Simulation summary

With PW91, we obtain for TaNbCN (space group P3m1) (+1.2% uniaxial strain along [0001]) a density of states within about 0.2 eV of the Fermi energy of 0.525 states/eV per atom and an average Fermi velocity of 3.698 10⁵ m/s.
Calculations on orthorhombic Al1 Th1 (space group Cmcm, No. 63) ([100] axis strained uniaxially by +3.6%) with AM05 yield a density of states within about 0.2 eV of the Fermi energy of 0.992 states/eV per atom, an average Fermi velocity of 3.579 10⁵ m/s, a strain energy E_s of 5.822 meV atom⁻¹ and a uniaxial normal stress (compression negative) of 2.268 GPa.
Calculations on tetragonal As2 Sb2 Zn4 Zr1 (space group P4/mmm, No. 123) with DFT (PBEsol) yield a density of states within about 0.2 eV of the Fermi energy of 0.293 states/eV per atom, a Voigt–Reuss–Hill shear modulus of 29.69 GPa, a polycrystalline Young's modulus (Hill) of 78.03 GPa, a second-order elastic constant C11 of 114.1 GPa, a second-order elastic constant C12 of 39.70 GPa and a second-order elastic constant C13 of 43.43 GPa.
Calculations on orthorhombic Ga1 Sb1 Ti1 (space group Fdd2, No. 43) (shear strain of +0.75% between the [001] and [010] directions) with DFT-LDA yield a density of states within about 0.2 eV of the Fermi energy of 0.387 states/eV per atom.
With AM05, we obtain for tetragonal Mg2 Mn1 O4 Zn1 (space group P4mm, No. 99) (remark: not the ground state) a density of states within about 0.2 eV of the Fermi energy of 0.069 states/eV per atom, a spin polarisation near the Fermi level of 25.31 % and a maximum local spin moment of 4.249 Bohr magnetons.
With revTPSS, we obtain for TlFeO3 (space group R-3c) a density of states within about 0.2 eV of the Fermi energy of 0.441 states/eV per atom, a spin polarisation near the Fermi level of -44.38 % and a maximum local spin moment of 2.879 Bohr magnetons.
Calculations on hexagonal As1 Ni1 (space group P6_3/mmc, No. 194) (initial structure: wurtzite) with revPBE (remark: doubtful) yield a density of states within about 0.2 eV of the Fermi energy of 0.806 states/eV per atom and an average Fermi velocity of 4.913 10⁵ m/s.
With DFT (PBE), we obtain for orthorhombic Re1 W2 (space group Fmmm, No. 69) a density of states within about 0.2 eV of the Fermi energy of 0.753 states/eV per atom and an average Fermi velocity of 6.768 10⁵ m/s.